Calculated properties

r2SCAN predicts that CaOsSn4 in I4/mcm has an E$_{f}$ of -0.20 eV per atom.